DFT results

Within LDA, the (101) surface plane of SnGe2 (I41/amd, tetragonal) (film thickness: 8.2 Å, termination: H) is found to have a valence band maximum below the vacuum level of 4.51 eV.
A free-standing 2D crystal of Ga2S3 (Cmc21, orthorhombic) (1-layer-thick film) was studied in rVV10, where its valence band maximum below the vacuum level equals 6.70 eV.